Simulation summary

Task: estimate the r²SCAN+U result for Ba4Cu3TiO9 (space group Pm-3n).
Answer: abs(C_Q) for Cu 15.8 MHz, Cu NQR frequency ν_NQR (highest line) 7.89 MHz and EFG V_zz (Ti) 0.00 ×10²¹ V/m²

Task: estimate the r2SCAN result for CaCu3Zn2 (space group Cmcm, orthorhombic).
Answer: abs(C_Q) for Zn 8.23 MHz and Zn NQR frequency ν_NQR (highest line) 2.43 MHz